MgZn2S3 in P3m1, (11-20) surface, 7.7 Å film
functional: DFT (LDA)
electron affinity: 3.3 eV

rock-salt PbSe in Fm-3m, (110) surface, 10.9 Å film
functional: DFT (PBE)
electron affinity: 4.3 eV
lab value: PbSe (Fm-3m): electron affinity = 4.2 eV

(010) In₃P₂Sb surface in Imm2, 12.9 Å thick
functional: DFT (PBEsol)
electron affinity: 4.1 eV

(110) CaSrPCl surface in P4/mmm, 15.2 Å thick
functional: DFT (PBEsol)
electron affinity: 2.8 eV

(001) cesium monosilicide surface in Cmcm, 7.8 Å thick
functional: AM05
electron affinity: 1.9 eV

gallium(II) sulfide in R3̄m, 2D slab, 2 monolayers
functional: PBE+D4
electron affinity: 3.9 eV

(0001) beta-silicon nitride surface, 5.9 Å thick
functional: DFT (LDA)
electron affinity: 4.2 eV
lab value: Si3N4 (amorphous): electron affinity = 2.1 eV

In4TeSSe2 in Cm, sheet, 1 layer
functional: PBE+D3(BJ)
remark: doubtful
electron affinity: 4.5 eV

ordered W₀.₅Mo₀.₅O₃ in Pm, 2D slab, 1-layer-thick film
functional: HSE06@PBE
remark: doubtful
electron affinity: 6.6 eV

Y2Sc2InN5 in C2/m, (100) surface, 19.2 Å film
functional: hybrid DFT (HSE06)
electron affinity: 2.9 eV

copper(I) iodide in P3m1, 2D slab, 3 monolayers
functional: PBE+D3(BJ)
electron affinity: 3.0 eV
lab value: CuI (F-43m): electron affinity = 3 eV

zinc-blende CdTe in F-43m, (110) surface, 4.7 Å film
functional: DFT (PBE)
electron affinity: 3.5 eV
lab value: CdTe (cubic, F-43m): electron affinity = 4.28 eV

(112̄0) Al₂GaPAs₂ surface in P3m1, 7.9 Å thick
functional: DFT (LDA)
electron affinity: 4.5 eV

GaAlNAs in R3m, (11-20) surface, 7.2 Å film
functional: DFT (PBEsol)
electron affinity: 4.7 eV

chalcopyrite CuInSe2 in I-42d, (110) surface, 4.1 Å film
functional: DFT (PBEsol)
electron affinity: 4.0 eV
lab value: CuInSe2 (chalcopyrite, I-42d): electron affinity = 4.58 eV (300 K)

GeAsSe, sheet
functional: HSE03
electron affinity: 3.5 eV

ordered MoSe₀.₅S₁.₅ in Cm, 2D slab, 2 monolayers
functional: DFT (LDA)
remark: doubtful
electron affinity: 4.3 eV

LaTiTaO₆ (lanthanum titanium tantalum oxide) in P312, (112̄0) slab, 10.5 Å thick
functional: DFT (PBE)
electron affinity: 3.8 eV

ZrSSe in P3̄m1, 2D slab, 4 monolayers
functional: DFT (r2SCAN)
electron affinity: 5.3 eV

(100) ordered Zr₀.₅Ti₀.₅O₂ surface in C2/m, 6.1 Å thick
functional: revPBE
electron affinity: 3.9 eV

W₂MoS₆ (tungsten molybdenum sulfide) in Cm, 2D slab, 2 monolayers
functional: r²SCAN+D3(BJ)
remark: doubtful
electron affinity: 4.1 eV

GaAl₂As₃ (gallium aluminum arsenide) in Imm2, (100) slab, 12.1 Å thick
functional: DFT (r2SCAN)
electron affinity: 4.1 eV

ordered InTe₀.₅Se₀.₅, phosphorus at the tellurium position (P_Te) in a sheet, doped with 25% phosphorus
functional: DFT (PBE)
remark: doubtful
electron affinity: 5.3 eV

GaAl₃Te₂SeS, 2D slab
functional: DFT (PBEsol)
electron affinity: 3.9 eV

Mg2SnBr6 in C2/m, sheet, 2 layers
functional: HSE06@PBE
electron affinity: 3.2 eV

(0001) hexagonal yttrium oxide surface in P3̄m1, 17.7 Å thick
functional: HSE06@PBE
electron affinity: 1.7 eV
lab value: Y2O3 (Ia-3): electron affinity = 1.84 eV

1T-HfS2 in P-3m1, sheet, 3 layers
functional: DFT (LDA)
electron affinity: 5.5 eV

(001) orthorhombic sodium tetrafluoroborate surface, 13.8 Å thick
functional: DFT (PBE)
electron affinity: 1.7 eV

NaNbO3 in R3c, (11-20) surface, 11.0 Å film
functional: DFT (PBE)
electron affinity: 3.9 eV

(100) ordered Ge₀.₅Si₀.₅O₂ surface in P4̄2₁m, 6.5 Å thick
functional: DFT (PBE)
electron affinity: 5.6 eV

PbSnO₂ (lead tin oxide) in P4/nmm, 2D slab, 2 monolayers
functional: PBE0@PBE
electron affinity: 3.1 eV

Ba₂ZnO₃ (barium zinc oxide) in C2/c, (001) slab, 6.2 Å thick
functional: DFT (PBEsol)
electron affinity: 1.9 eV